SiGe5O12 (space group Cm), at 3 GPa
functional: optB88-vdW
theoretical band gap: 3.47 eV

In$_7$P$_4$As$_3$ (space group R3m, #160), ordered R3m structure with 14% unlike-atom pairs
functional: MS0
theoretical band gap: 0.33 eV

C$_{10}$H$_{12}$N$_2$ (space group P2$_1$/c, #14), at a pressure of 0.5 GPa
functional: GW (G₀W₀@r2SCAN)
theoretical band gap: 6.40 eV

CuTeAsSe (space group R3m, #160)
functional: HSE06
theoretical band gap: 0.66 eV

ordered Rb$_{1.5}$K$_{0.5}$ZnPb (space group Pm, #6), (001) biaxial strain, ε = -0.75%
functional: HSE06
theoretical band gap: 0.53 eV

IF$_5$ (space group Cmc2$_1$, #36)
functional: DD-r2SCANH
theoretical band gap: 9.56 eV

Sc$_2$TaCo (space group Imm2, #44), (010) biaxial strain, ε = -1%
functional: HSE06
theoretical band gap: 0.00 eV

MoGe2 (space group P6222), +1.5% biaxial strain in the (0001) plane
functional: LDA
theoretical band gap: 0.00 eV
experiment: unstrained MoGe2 (phase not stated): band gap 0 eV (metallic, no gap)